N_O in a-InGaZnO4, charge state -1, nitride ion, bond lengths N–Ga 1.88 Å and N–Zn 1.96, 1.98 and 2.06 Å by r²SCAN (remark: a learned potential made the glass) -> highest harmonic vibrational frequency of the defect atoms (host fixed) 667 cm-1, net charge on that N (Bader partitioning) -1.51 e